First-principles data

We ran rVV10 on HfZrPtTe5S [No. 8] and found that its energy of mixing from HfZrPtS6 and HfZrPtTe6 in the Cm structure is 36.25 meV/atom.